First-principles data

Calculations on a neutral vacancy on the Se sublattice (site 7 of 7) in ordered InSe0.875S0.125 (P3m1, trigonal) (48-atom simulation cell) with r²SCAN+D3(BJ) yield a mean outward shift of the defect site's first shell of neighbours of -0.380 Å and a largest shift of a host atom of 0.382 Å. With DFT (r2SCAN), we obtain for a neutral Te antisite on the Sc site (next to 1 As, 2 Ge and 3 Te) in Sc6GeAs2Te3 (P-1, triclinic) (36-atom simulation cell) a mean outward shift of the defect site's first shell of neighbours of 0.148 Å and a largest shift of a host atom of 0.328 Å. With DFT (r2SCAN), we obtain for a neutral vacancy on the Ag sublattice in Ba8AuAg3 (R-3m, rhombohedral) (24-atom simulation cell) a mean outward shift of the defect site's first shell of neighbours of 0.045 Å and a largest shift of a host atom of 0.051 Å. Calculations on a neutral Nb antisite on the Ru site in NbMnRuIr (F-43m, cubic) (32-atom simulation cell) with DFT (r2SCAN) yield a mean outward shift of the defect site's first shell of neighbours of 0.030 Å and a largest shift of a host atom of 0.059 Å. With DFT (r2SCAN), we obtain for a neutral N vacancy in ZrNH (F-43m) (48-atom cell) a mean outward shift of the defect site's first shell of neighbours of 0.118 Å and a largest shift of a host atom of 0.214 Å. With DFT (r2SCAN), we obtain for a neutral Mg antisite on the Pd site in Mg3Pd2AuGa3 (P-62m, hexagonal) (27-atom simulation cell) a mean outward shift of the defect site's first shell of neighbours of 0.141 Å and a largest shift of a host atom of 0.165 Å. Calculations on a neutral vacancy on the La sublattice in LiLaGe2 (Pnma, orthorhombic) (32-atom simulation cell) with DFT (r2SCAN) yield a mean outward shift of the defect site's first shell of neighbours of -0.025 Å and a largest shift of a host atom of 0.126 Å. Calculations on a neutral vacancy on the Mg sublattice in Mg2CoAl3 (P63/mmc, hexagonal) (36-atom simulation cell) with DFT (r2SCAN) yield a mean outward shift of the defect site's first shell of neighbours of -0.001 Å and a largest shift of a host atom of 0.156 Å. With DFT (PBEsol), we obtain for a neutral vacancy on the Ba sublattice (site 2 of 2) in Ba3HfTi2O9 (P-3m1, trigonal) (30-atom simulation cell) a mean outward shift of the defect site's first shell of neighbours of 0.025 Å and a largest shift of a host atom of 0.110 Å. With DFT (PBEsol), we obtain for a neutral Te vacancy (site 2 of 4) in Cd6SSeTe4 (Cm) (24-atom cell) a mean outward shift of the defect site's first shell of neighbours of -0.321 Å and a largest shift of a host atom of 0.783 Å. With DFT (r2SCAN), we obtain for a neutral vacancy on the In sublattice in Y3IrPdAgIn3 (P3, trigonal) (27-atom simulation cell) a mean outward shift of the defect site's first shell of neighbours of -0.640 Å and a largest shift of a host atom of 2.459 Å. Calculations on a neutral vacancy on the Mo sublattice (next to 2 Mo and 6 Nb) in Nb2Mo3 (R-3m, rhombohedral) (35-atom simulation cell) with DFT (r2SCAN) yield a mean outward shift of the defect site's first shell of neighbours of -0.057 Å and a largest shift of a host atom of 0.076 Å.